Compound, Space group, System, Method, Remark, Result
Au1 Co1 Sn4, P4/mmm, "(101) slab, 3.7 Å film", DFT (r2SCAN), -, work function Φ 4.37 eV
stannite Cu2HgSiTe4, I-42m, "Sb substituting for Si, 1 in 5", hybrid DFT (HSE06), -, theoretical largest energy gap near the Fermi level 0.551 eV; theoretical HOMO-LUMO gap 0.000 eV
Ru2PtCuAl2, Cmmm, -, MACE-MPA-0 (machine-learned potential), -, GH 98.63 GPa; polycrystalline Young's modulus (Hill) 255.6 GPa; Voigt-Reuss-Hill Poisson ratio ν_VRH 0.295; polycrystalline longitudinal elastic wave velocity vl 5.681 km/s; transverse wave speed cT in a polycrystalline solid 3.061 km/s; θD^el 426.9 K
Au7 In2 Sb2 Zn1, Fmmm, "Cu_{Au} center (6-fold site), 1 in 14", DFT (r2SCAN), -, energy of substitution 0.57 eV
CaMgSi2P4, I-4, -, DFT (r2SCAN), doubtful: it includes the strain energy of another functional's geometry, formation energy -0.60 eV atom⁻¹
O2 Sr1 Zn1, Pnma, "(010) slab, 5.0 Å film", hybrid DFT (HSE06), -, γ_surf 1.46 J m-2
Pt3 Sn1 Sr2, R3̄m, "K_{Sr} center, 1 in 8", MACE-MPA-0 (machine-learned potential), -, energy of substitution 1.19 eV
Cu1 Pd2, I4/mmm, "Ag_{Cu} center, 1 in 9", DFT (r2SCAN), -, lattice constant a 2.734 Å; cell parameter along the c axis 11.27 Å; avg. dopant–NN distance (12 neighbors) 2.706 Å; ΔV_atom/V_atom 1.610 %
N2 Zr3, Immm, "(010) slab, 9.0 Å film", HISS, -, work function Φ 3.07 eV
I1 O6 Pt1 Rb1, P312, -, DFT (r2SCAN), -, formation energy -0.80 eV atom⁻¹
Y6SbTe3S2, C2/m, -, PET-MAD-S 1.6 (machine-learned potential), -, bulk modulus K 66 GPa
As1 Ge1 Mg1 P1, I2₁2₁2₁, -, DFT (r2SCAN), -, volume per atom 23.3 Å³/atom